DFT results

With r²SCAN, we obtain for Pd at the Σ5 (001) twist boundary in body-centred cubic Mo (solute swapped for a Mo atom 0.4 Å from the plane of the boundary, one per 0.99 nm² of boundary area) (remark: this method missed its lab check) a solute segregation energy, referenced to a substitutional site in bulk Mo (negative values favour segregation) of -1.20 eV.